Computed values

* RuFeSi₂ (P4/mmm, no. 123): WC (remark: doubtful: the average over energy may be far from the value at the Fermi level itself, and can even change the other way) density of states within about 0.4 eV of the Fermi level 0.303 states/eV per atom